| Crystal | Symmetry | Functional | Remark | K0 [GPa] |
|---|---|---|---|---|
| As4In7Sb3 | R3 | SevenNet-l3i5 (machine-learned potential) | - | 42 |
| AgFeGa2Pt4 | P4/mmm | MACE-MPA-0 (machine-learned potential) | not the ground state | 168 |